Simulation summary

crystal  system  theory  remark  result
clean (-111) face of HfO<sub>2</sub> in the monoclinic phase  surface Hf atom (bonded to 6 O, and to O of the adsorbate; 1.1 Å below the adsorbate-free surface's top heavy atom) beside intact adsorbed N2O, coverage 0.76 per nm²  HSE06 ΔSCF on r²SCAN+rVV10 geometries  its lab check passed, but had no case like this; less sure for a transition metal in a compound  hafnium 4f7/2 core-electron binding energy shift (ΔCEBE) from the same level in the substrate 0.33 eV
hydroxylated monoclinic ZrO2(-111), with 4.5 bridging OH per nm²  Hf atom (in C12H33HfN4; bonded to 4 N, and to 2 O of the surface) of reacted Hf(NEtMe)4 (turned into C12H33HfN4 (with H from the slab, on O and Zr)), coverage 0.75 per nm²  PBEsol ΔSCF on r²SCAN+rVV10 geometries  not checked against measurements; other products may be lower; less sure for a transition metal in a compound  ΔBE(Hf 4f7/2) vs. Hf bonded to 4 N in Hf(NEtMe)4(g) 0.49 eV